Computed values

Calculations on GaCrMoO₆ (#102) (absolute temperature 600 K) with r2SCAN+U yield a cubic forces at classical thermal displacements percent of harmonic of 20, a four phonon percent of heat carrying phonons scattering of 11 and a tunnelling percent of conductivity of 22.

With r2SCAN, we obtain for Mg2RhIrO8 (Cmmm) (at 300 K) a cubic forces at classical thermal displacements percent of harmonic of 15, a four phonon percent of heat carrying phonons scattering of 5 and a tunnelling percent of conductivity of 1.